harmonic transition-state theory on rev-vdW-DF2 run on dissociation of adsorbed RuO₃(OH) into adsorbed RuO₄ and H on Ru(101̄1) (remark: this method missed its lab check on barriers; a bond is so stretched that an adsorbate may be little more than its pieces; the barrier may be far too high, as the path may not begin at the reactant's lowest pose) finished: log10 of the rate constant of the forward reaction in s⁻¹ at 200 °C = 1.8, log10 of the rate constant of the forward reaction in s⁻¹ at 300 °C = 3.8
harmonic transition-state theory on RPBE//rev-vdW-DF2 run on dissociation of adsorbed acac into adsorbed CH₃C(O)CHC(CH₂)O and H on Rh(100), acac: acetylacetonate finished: log10 of the rate constant of the forward reaction in s⁻¹ at 200 °C = 6.2, log10 of the rate constant of the forward reaction in s⁻¹ at 300 °C = 7.2, log10 of the rate constant of the forward reaction in s⁻¹ at 400 °C = 7.9, log₁₀(k_−1/s⁻¹), reverse step, per site with θ = 1 for each reacting adsorbate, T = 300 °C = 7.0
harmonic transition-state theory on RPBE//rev-vdW-DF2 run on SiH₃OCH(CH₃)₂* dissociation into CH₃CH(CH₃)O* and SiH₃* on the Si/Ti-terminated Ti₅Si₃(0001) surface (remark: the program warned about an electronic state; the barrier may be too low, as DFT didn't follow the whole path; it probably has a faster way to split) finished: log10 of the rate constant of the forward reaction in s⁻¹ at 200 °C = 10.4, log10 of the rate constant of the forward reaction in s⁻¹ at 300 °C = 10.9, log10 of the rate constant of the forward reaction in s⁻¹ at 400 °C = 11.3, log₁₀(k_−1/s⁻¹), reverse step, per site with θ = 1 for each reacting adsorbate, T = 300 °C = 2.3, log10 of the reactive sticking coefficient at 300 °C = 0.0
harmonic transition-state theory on optB88-vdW//rev-vdW-DF2 run on the reaction Si2H6* + F* → SiH3SiH2* + HF* on Si-terminated tetragonal WSi2(112) precovered with 14.5 F per nm², 1.24 nm² cell (remark: the same calculation in rev-vdW-DF2 missed its lab check on clean surfaces' barriers; the surface itself rearranges; the layer rearranges into a lower form than its reference; the layer has a lower arrangement that the search missed; the layer rearranges into a higher form than its reference, and a lower one may exist; may include a further rebuilding of the surface) finished: 200 °C forward rate constant per site at unit coverages, log10(k/s⁻¹) = -14.2, 300 °C forward rate constant per site at unit coverages, log10(k/s⁻¹) = -9.7, 400 °C forward rate constant per site at unit coverages, log10(k/s⁻¹) = -6.5
harmonic transition-state theory on RPBE//rev-vdW-DF2 run on reaction Al(EtCp)Cl2* → AlCl2* + (EtCp)* on Al/Ir-terminated IrAl(110) (remark: an adsorbate's ring lies on the surface, and has nearly left its metal) finished: log10 of the rate constant of the forward reaction in s⁻¹ at 200 °C = 7.8, log10 of the rate constant of the forward reaction in s⁻¹ at 300 °C = 8.9, log10 of the rate constant of the forward reaction in s⁻¹ at 400 °C = 9.7
harmonic transition-state theory on RPBE//rev-vdW-DF2 run on decomposition of adsorbed NH₂ to adsorbed NH and adsorbed H on silicon-terminated HfSi(210) (indexed with b < c < a) finished: log10 of the rate constant of the forward reaction in s⁻¹ at 200 °C = 2.9, log10 of the rate constant of the forward reaction in s⁻¹ at 300 °C = 4.7, log10 of the rate constant of the forward reaction in s⁻¹ at 400 °C = 5.9, log₁₀(k_−1/s⁻¹), reverse step, per site with θ = 1 for each reacting adsorbate, T = 300 °C = 0.5
harmonic transition-state theory on optB88-vdW//rev-vdW-DF2 run on reaction CoCl2* + Si* → CoCl* + SiCl* on Co/Si-terminated CoSi2(110) (remark: the same calculation in rev-vdW-DF2 missed its lab check on barriers; the saddle is only one stage's, and another may be higher; DFT didn't follow the whole path) finished: 200 °C forward rate constant per site at unit coverages, log10(k/s⁻¹) = 8.5, 300 °C forward rate constant per site at unit coverages, log10(k/s⁻¹) = 9.2, 400 °C forward rate constant per site at unit coverages, log10(k/s⁻¹) = 9.8, log₁₀(k_−1/s⁻¹), reverse step, per site with θ = 1 for each reacting adsorbate, T = 300 °C = -0.4
harmonic transition-state theory on RPBE//rev-vdW-DF2 run on reaction C6H6* → cyclo[CCHCHCHCHCH]* + H* on Mo/Si-terminated tetragonal MoSi2(110) (remark: the reactant is unbound in this method, so this means little) finished: log10 of the rate constant of the forward reaction in s⁻¹ at 200 °C = 0.7, log10 of the rate constant of the forward reaction in s⁻¹ at 300 °C = 2.6, log10 of the rate constant of the forward reaction in s⁻¹ at 400 °C = 3.9
harmonic transition-state theory on optB88-vdW//rev-vdW-DF2 run on conversion of adsorbed 1,3-cyclohexadiene into cyclo[CH₂CHCHCHCHCH]* and H* on Mo(110) precovered with 5.3 I/nm², 1.12 nm² cell, chd: 1,3-cyclohexadiene (remark: the same calculation in rev-vdW-DF2 missed its lab check on clean surfaces' barriers; the layer rearranges into a higher form than its reference, and a lower one may exist; may be too fast, as any rise to the separated fragments isn't counted) finished: log10 of the rate constant of the forward reaction in s⁻¹ at 200 °C = 12.7, log10 of the rate constant of the forward reaction in s⁻¹ at 300 °C = 12.8, log10 of the rate constant of the forward reaction in s⁻¹ at 400 °C = 12.9
harmonic transition-state theory on optB88-vdW//rev-vdW-DF2 run on dissociation of adsorbed AlH(CH₂CHCH₂) into adsorbed AlH and CH₂CHCH₂ on the Al-terminated NiAl(100) surface (remark: the same calculation in rev-vdW-DF2 missed its lab check on barriers; no saddle, as the path falls straight to the products) finished: log10 of the rate constant of the forward reaction in s⁻¹ at 200 °C = 12.1, log10 of the rate constant of the forward reaction in s⁻¹ at 300 °C = 12.3, log10 of the rate constant of the forward reaction in s⁻¹ at 400 °C = 12.3, log₁₀(k_−1/s⁻¹), reverse step, per site with θ = 1 for each reacting adsorbate, T = 300 °C = 5.0
harmonic transition-state theory on r2SCAN+rVV10//rev-vdW-DF2 run on CH₃C(O)CHCCH₂(ads) → CH₃CCHCCH₂(ads) + O(ads) on Al/Cu-terminated η2-CuAl(001) in the b < c < a axis setting (remark: the same calculation in rev-vdW-DF2 missed its lab check on barriers; the surface itself rearranges) finished: log10 of the rate constant of the forward reaction in s⁻¹ at 200 °C = 2.3, log10 of the rate constant of the forward reaction in s⁻¹ at 300 °C = 4.0, log10 of the rate constant of the forward reaction in s⁻¹ at 400 °C = 5.3, log₁₀(k_−1/s⁻¹), reverse step, per site with θ = 1 for each reacting adsorbate, T = 300 °C = 2.4, log10 of the reactive sticking coefficient at 300 °C = 0.0
harmonic transition-state theory on r2SCAN+rVV10//rev-vdW-DF2 run on reaction SiH2SiH2* → 2 SiH2* on Sc/Si-terminated ScSi(010) (axes c < a < b) (remark: the same calculation in rev-vdW-DF2 missed its lab check on barriers) finished: log10 of the rate constant of the forward reaction in s⁻¹ at 200 °C = 5.5, log10 of the rate constant of the forward reaction in s⁻¹ at 300 °C = 6.8, log10 of the rate constant of the forward reaction in s⁻¹ at 400 °C = 7.7, log₁₀(k_−1/s⁻¹), reverse step, per site with θ = 1 for each reacting adsorbate, T = 300 °C = 6.3